{"formula": "amorphous SiO2 film surface with an areal OH density of 4.1/nm²", "case": "reaction BuCCH → C6H9* + H* (by C-H scission, opening one of the surface's Si-O bonds; BuCCH = 1-hexyne), 10 Pa gas pressure, 1.45 nm² cell", "xc": "transition-state theory on optB88-vdW//r2SCAN+rVV10", "remark": "r2SCAN+rVV10 missed its lab check on sticking probabilities; a higher saddle may lie on the way; one patch of a glass that a learned potential made; the product can fall back, so it assumes a further step that takes 1 s; the slab has a lower form; with estimated vibrations", "common logarithm of the net per-site reaction rate in s⁻¹ at 150 °C, competition from other reactions ignored": -13.6, "common logarithm of the net per-site reaction rate in s⁻¹ at 250 °C, competition from other reactions ignored": -12.1, "common logarithm of the net per-site reaction rate in s⁻¹ at 350 °C, competition from other reactions ignored": -12.4, "common logarithm of the net per-site reaction rate in s⁻¹ at 450 °C, competition from other reactions ignored": -12.7}